Computed values

Q: What does r2SCAN meta-GGA give for Cu2Al [P-3m1]?
A: The calculated band gap is 0.00 eV.